Simulation summary

- TaPd2 (Immm), Ti substituting for Pd, 1 in 18: r2SCAN+rVV10 (remark: doubtful: it includes the strain energy of another functional's geometry) substitution energy E_sub 1.1 eV
- BaPdAg2Ga4 (10-10) (R-3m, no. 166), 3.8 Å thick layer: r²SCAN electron work function 3.8 eV
- MgAl2GeN4 (I-42m, no. 121): N12-SX calculated smallest direct gap 4.782 eV
- ferroelectric lithium tantalate, Sb dopant on a Ta site, sublattice concentration 1/14: r²SCAN substitution energy E_sub 5.6 eV
- In3AlAsSb3 (C2, no. 5): r2SCAN+SOC calculated electronic gap between occupied and empty levels 0.046 eV
- GaAl3N2P2 (P3m1), (11-20) surface, 5.2 Å film: r2SCAN+rVV10 electron affinity (EA) 4.0 eV
- CaSb2O4 (C2/m): r2SCAN+rVV10 average volume per atom 16 Å^3/atom
- Y4Ag2ZnAl (R-3m), (10-10) surface, 5.8 Å film: HSE (remark: doubtful: it includes the strain energy of another functional's geometry) surface energy per unit area 1.2 J m-2
- MgAgZn2Se4 (I-42m, no. 121), Hg dopant on a Zn site, sublattice concentration 1/8: rev-vdW-DF2 density of electronic states g(E) within roughly 0.4 eV on either side of the Fermi level 0.522 states/eV per atom
- Sc2ZnVO6 (P1, no. 1), neutral vacancy on the Sc sublattice (site 1 of 2), 30-site supercell: GGA-PBEsol net spin magnetisation per cell 0.000 μB, largest local magnetic moment (spin contribution) 0.000 μB
- paraguanajuatite (bismuth selenide), Ti dopant on a Bi site, sublattice concentration 1/14: r2SCAN+D3(BJ) net spin magnetisation per cell 0.991 μB, largest local magnetic moment (spin contribution) 0.873 μB
- SrCaSn, (110) film, about 11 Å thick: GGA-PBEsol a-axis length 5.447 angstrom, b lattice parameter 7.704 angstrom, mean distance to the closest neighbouring atom 3.242 angstrom, vertical distance between the top and bottom atoms 8.394 angstrom